Calculated properties

crystal  symmetry  system  experiment  functional  remark  result
PtZn3  Pmmn  (100) surface, 6.5 Å film  -  r2SCAN meta-GGA  -  DOS within ~0.2 eV of E$_{F}$ 0.347 states/eV per atom
CaZn2GaSi  I-4m2  (100) surface, 4.0 Å film  -  DFT-LDA  doubtful: it includes the strain energy of another functional's geometry  specific surface energy 1.03 J/m²
TiCo  Pnma  (010) surface, 8.1 Å film  bulk TiCo (Pm-3m): band gap = 0 eV (a metal, no gap)  r2SCAN meta-GGA  -  theoretical band gap E$_{g}$ 0.00 eV
NiCoFeB$_{3}$  Pm  neutral cobalt-site vacancy (V$_\text{Co}$) (site 1 of 2), simulation box of 48 atoms  -  DFT (PBEsol)  doubtful  average outward displacement of the defect's nearest neighbors -0.029 angstrom; maximum host-atom displacement 0.089 angstrom
Na$_{2}$RbCs$_{3}$As$_{2}$  P3m1  (11$\bar{2}$0) slab, 10.8 Å slab  -  MS-B86bl  -  VBM depth below vacuum 2.18 eV
GdH2O2Cl  P21/m  Zr substituting for Gd, 1 in 4  -  PET-OMat-S (machine-learned potential)  -  substitutional energy 1.71 eV
YZr4O9  P1  neutral O vacancy (site 9 of 9), 28-atom cell  -  DFT (PBEsol)  -  DOS within ~0.4 eV of E$_{F}$ 0.235 states/eV per atom
InCa$_{6}$O$_{8}$  Fm$\bar{3}$m  neutral indium on the calcium site (In$_\text{Ca}$), vs. pure elements, 30 atoms/cell  -  HSE06 hybrid DFT  doubtful: it includes the strain energy of another functional's geometry  ΔE$_{f}$ 0.66 eV
GaZr$_{3}$N  Cmcm  (110) slab, 9.7 Å slab  -  DFT-LDA  -  workfunction 3.54 eV
AuCsTe$_{2}$Se  C2/c  neutral tellurium-site vacancy (V$_\text{Te}$), vs. pure elements, 40 atoms/cell  -  HSE06 hybrid DFT  doubtful: it includes the strain energy of another functional's geometry  ΔE$_{f}$ 0.32 eV
CaMg4Sn3  P4/mmm  Cd substituting for Mg, 25% Cd  -  WC  -  DOS within ~0.4 eV of E$_{F}$ 0.315 states/eV per atom
HgCd$_{5}$Se$_{3}$Te$_{3}$  P3m1  phosphorus substitutional on selenium (P$_\text{Se}$) (site 1 of 3), sublattice concentration 1/9  -  r2SCAN meta-GGA  -  length of lattice vector a 4.463 angstrom; lattice parameter c 22.15 angstrom; average distance from the dopant site to its 4 nearest neighbors 2.514 angstrom; ΔV$_{atom}$/V$_{atom}$ -0.955 %